DFT results

Formula & Case & Theory & a [angstrom] & ⟨d_NN⟩ [angstrom] & Geometric thickness (center to center of the outermost atoms) [angstrom] \\
\hline
MgCl2 & 2D sheet & PBEsol & 3.610 & 2.497 & 2.750 \\